First-principles data

- PoTe (P2): r2SCAN+rVV10 compression modulus 29 GPa
- AlSiSe3 (P-31m): r2SCAN+rVV10 compression modulus 37 GPa
- B2 ScCu (Pm-3m): DFT (r2SCAN) compression modulus 96 GPa
- AgBi8Cu7O8Se2S6 (Pmm2): r2SCAN+rVV10 compression modulus 94 GPa